With DFT (PBEsol), we obtain for Sr2AuAsO6 [C2/m, #12] a static dielectric constant of 14.